DFT results

monoclinic TaNbO5 in Cm, no. 8 was studied in r2SCAN+D4, where its magnetization M equals 0.00 μB/atom.
cubic AcOF in F-43m, no. 216 was studied in DFT (r2SCAN), where its magnetization M equals 0.00 μB/atom.
tetragonal YbNi4As2 in P42/mnm, no. 136 was studied in DFT (r2SCAN), where its magnetization M equals 0.00 μB/atom.
hexagonal Y4Ni3Si4 in P-6m2, no. 187 was studied in DFT (r2SCAN), where its magnetization M equals 0.00 μB/atom.
Within DFT (PBE), Sr2Pd2Al in Immm is found to have a magnetization M of 0.00 μB/atom.
Pb(OH)Cl in C2/m was studied in r2SCAN+rVV10, where its magnetization M equals 0.00 μB/atom.
Within DFT (PBEsol), orthorhombic MgOsSi in Pnma, no. 62 is found to have a magnetization M of 0.00 μB/atom.
LaDy3V4O16 in P-4m2 was studied in DFT (r2SCAN) (remark: 4f moments left out), where its magnetization M equals 0.00 μB/atom.
Gd2CBr2 in P-3m1 was studied in r2SCAN+rVV10 (remark: the magnetic order is undecided), where its magnetization M equals 2.80 μB/atom.
trigonal Cs2PdCd6 in P-3m1, no. 164 was studied in DFT (r2SCAN), where its magnetization M equals 0.00 μB/atom.
Within rev-vdW-DF2, rhombohedral Ti2BCl2 in R-3m, no. 166 is found to have a magnetization M of 0.00 μB/atom.
Within DFT (r2SCAN), CrB-type ThRh is found to have a magnetization M of 0.00 μB/atom.
Within DFT (r2SCAN), Rb2ZrF6 in P-3m1 is found to have a magnetization M of 0.00 μB/atom.
Within r2SCAN+rVV10, monoclinic TlSnF7 in P21, no. 4 is found to have a magnetization M of 0.00 μB/atom.
orthorhombic Ru2Rh2Ga3Sn2 in Cmmm, no. 65 was studied in DFT (r2SCAN), where its magnetization M equals 0.00 μB/atom.
Within rev-vdW-DF2, zabuyelite (Li2CO3) in C2/c is found to have a magnetization M of 0.00 μB/atom.
orthorhombic Yb3SiO in Pnma, no. 62 was studied in r2SCAN+rVV10, where its magnetization M equals 0.00 μB/atom.
tetragonal K2PbP4O12 in I-4, no. 82 was studied in DFT (r2SCAN), where its magnetization M equals 0.00 μB/atom.
Within DFT (r2SCAN), orthorhombic ThRe2SiC in Cmcm, no. 63 is found to have a magnetization M of 0.00 μB/atom.
Within DFT (PBEsol), tetragonal ErFe2B2 in I4/mmm, no. 139 (remark: 4f moments left out) is found to have a magnetization M of 0.00 μB/atom.
Within DFT (r2SCAN), cubic NiCuBe2 in Fm-3m, no. 225 is found to have a magnetization M of 0.00 μB/atom.
Within r2SCAN+rVV10, tetragonal Zn2GeS4 in I-4, no. 82 is found to have a magnetization M of 0.00 μB/atom.
D022 TaPd3 in I4/mmm was studied in r2SCAN+rVV10, where its magnetization M equals 0.00 μB/atom.
cubic AlAc4Te3 in Pm-3m, no. 221 was studied in r2SCAN+rVV10, where its magnetization M equals 0.00 μB/atom.
Within DFT (PBEsol), rhombohedral Er2NiSb2 in R3m, no. 160 (remark: 4f moments left out) is found to have a magnetization M of 0.00 μB/atom.
NdNi2Si2 in I4/mmm was studied in DFT (r2SCAN) (remark: 4f moments left out), where its magnetization M equals 0.00 μB/atom.
tetragonal La2Ni2In in P4/mbm, no. 127 was studied in DFT (r2SCAN), where its magnetization M equals 0.00 μB/atom.
Within DFT (r2SCAN), cubic ScNi4Sn in F-43m, no. 216 is found to have a magnetization M of 0.00 μB/atom.
Within r2SCAN+rVV10, ZnSe is found to have a magnetization M of 0.00 μB/atom.
Within DFT (PBE), hexagonal BaPd5 in P6/mmm, no. 191 is found to have a magnetization M of 0.00 μB/atom.
rhombohedral Ba5Al4Si4H6 in R3m, no. 160 was studied in r2SCAN+rVV10, where its magnetization M equals 0.00 μB/atom.
Within DFT (r2SCAN), tetragonal CaCr4Al8 in I4/mmm, no. 139 is found to have a magnetization M of 0.00 μB/atom.